Calculated properties

When a single Co adatom on Cu(100) with Al in a quarter of its top layer is calculated with r2SCAN+rVV10 (remark: not checked against measurements; the added element's arrangement is assumed), the hopping diffusion barrier in the easiest direction is 0.664 eV.

When HF adsorbed on Rh(111) with an F precoverage of 13.9 nm⁻² (periodic surface cell of 1.01 square nanometres) is calculated with rev-vdW-DF2 (remark: an adsorbed state may be short-lived), the F-H bond length within the adsorbate is 0.97 Å.

We ran LAK with a full core hole on r2SCAN geometries on an O atom (neighbours Ga at 1.85 Å (which has 5 O), Ga at 1.92 Å (5 O), In at 2.19 Å (6 O)) in indium gallium oxide (amorphous, 3 In per 1 Ga) (defect-free, melt-quenched sample 4, broadened by 1 eV, energy scale aligned to the experimental peak of ZnO) (remark: such values missed their lab check; a learned potential made the glass) and found that its onset of the O K-edge absorption (where the cross-section reaches 0.25 Mb) is 532.33 eV, its centroid of the O K-edge absorption (over 528 to 548 eV) is 538.85 eV, its peak energy of the O K-edge absorption (1st of 3 peaks) is 534.8 eV, its peak energy of the O K-edge absorption (2nd of 3 peaks) is 538.4 eV and its peak energy of the O K-edge absorption (3rd of 3 peaks) is 546.1 eV.

We ran r2SCAN + Boltzmann transport with a constant mean free path on Nb5Pd4As4 [I4/m] (r²SCAN geometry) (remark: this method missed its lab check) and found that its ordinary weak-field Hall coefficient at 295 K (negative if electron-like) (field along a) is 2.09 ×10⁻¹⁰ m³/C, its ordinary weak-field Hall coefficient at 295 K (negative if electron-like) (field along c) is 7.15 ×10⁻¹⁰ m³/C and its ordinary weak-field Hall coefficient at 295 K (negative if electron-like) (averaged over directions) is 3.78 ×10⁻¹⁰ m³/C.

When SiHF3 adsorbed on Si-terminated PtSi(011) (axes b < a < c) is calculated with rev-vdW-DF2, the longest F-Si bond length within the adsorbate is 1.59 Å and the Si-H bond length within the adsorbate is 1.47 Å.

We ran HSE06 on an interstitial carbon atom in zinc-blende GaAs [F-43m] (remark: a lower state may be missing; spin-orbit coupling matters here, and is left out; this method missed its lab check) and found that its transition level above valence band (+1/0) is 0.55 eV, its transition level below conduction band (+1/0) is 0.80 eV, its transition level above valence band (0/-1) is 1.05 eV and its transition level below conduction band (0/-1) is 0.31 eV.

We ran scalar-relativistic r2SCAN on an isolated pair of neutral Kr and La atoms (lowest electronic state found, spin-unrestricted) and found that its expectation value of S² (2.4 Å apart) is 1.49, its expectation value of S² (2.6 Å apart) is 1.53, its expectation value of S² (2.8 Å apart) is 1.56, its expectation value of S² (3 Å apart) is 3.75, its expectation value of S² (3.25 Å apart) is 3.75 and its expectation value of S² (3.5 Å apart) is 3.75.

When an In atom (in CH4InO; bonded to O and C, and to 2 O of the surface) of the adsorbed product of the step O-InMe2* + H2O → O-InMe(OH)* + CH4 (earlier: InMe3 binds at O-H and loses Me as CH4) on (101)-oriented α-cristobalite SiO2 with a single-silanol surface concentration of 4.9 × 10¹⁴ cm⁻² (0.61 nm⁻² coverage) is calculated with r2SCAN on r2SCAN+rVV10 geometries (remark: the product may have lower forms), the Bader charge of In (ground state) is 1.65 e, the Bader charge of In (with the core hole, counting its charge) is 2.10 e and the adsorbate's gain of Bader electrons with the core hole (which overstates the charge transfer) is 0.22.

When gaseous [LiF]2 (name: lithium fluoride dimer) is calculated with ωB97X-D3(BJ), the Hirshfeld charge on each Li atom is 0.53 e and the Hirshfeld charge on each F atom is -0.53 e.

When off-center Cl on the Y site in Al3Y [P63/mmc] is calculated with r2SCAN (remark: not checked against measurements), the formation energy relative to that of Cl's most stable site (extreme Al-rich limit, where a native defect costs no energy) is 0.00 eV, the formation energy relative to that of Cl's most stable site (extreme Y-rich limit, where a native defect costs no energy) is 4.44 eV and the formation energy relative to that of Cl's most stable site (chemical potentials midway between their two extremes) is 2.07 eV.

When P42/nmc tetragonal HfO2 containing 12.5% cerium on the metal sites (epitaxial constraint: polar phase (001), biaxial strain 0%, orientation of lowest energy for this phase, 1 SQS, Hf28Ce4O64) is calculated with LDA (remark: not checked against measurements; the tetragonal cell is distorted, and is tetragonal only on average), the mean optical permittivity is 5.54.

When polar o-ZrO2 co-doped on the cation sublattice with Y (12.5%) and Mo (6.25%) (unstressed, disorder represented by a single Zr26Y4Mo2O64 quasirandom cell) is calculated with HSE06 (remark: not checked against measurements), the mean optical permittivity is 4.64.

We ran optB88-vdW//rev-vdW-DF2 on CHOH adsorbed on the Si-terminated (10-11) surface of hexagonal MoSi2 (remark: the same calculation in rev-vdW-DF2 missed its lab check) and found that its formation energy (against CH4(g), H2O(g) and H2(g)) is 1.32 eV.

We ran RPBE ΔSCF on r2SCAN+rVV10 geometries on an N atom (bonded to O, and to 3 Ru of the surface) of intact adsorbed NO on Ru(0001) slab with H adatoms in threefold fcc sites at full monolayer coverage (0.99 nm⁻² coverage) (remark: not checked against measurements; a bond of the surface opens) and found that its core-level N 1s binding-energy shift (relative to N bonded to 3 H in gaseous NH3, after adding the adsorbate-free surface's work function) is -0.76 eV.

When an interstitial fluorine atom in monoclinic HfO2 [P21/c] (charge -1, C1 symmetry, atom: the defect's F, with 3 Hf and 6 O as neighbours) is calculated with r2SCAN, the on-site force constant (stiffest axis, with all other atoms held) is 15.8 eV/Å², the on-site force constant (middle axis, with all other atoms held) is 11.1 eV/Å² and the on-site force constant (softest axis, with all other atoms held) is 4.11 eV/Å².

We ran RPBE//rev-vdW-DF2 on the cyclopentadienyl detachment step on Al–Rh-terminated RhAl(110) (Al(CH3CH(CH2)CH3)2(Cp)* → Al(CH3CH(CH2)CH3)2* + (Cp)*) (remark: no saddle was found on the path) and found that its energy of the proposed path's top above the adsorbed reactant is 0.00 eV and its energy of the proposed path's top relative to the gas-phase reactant is -0.08 eV.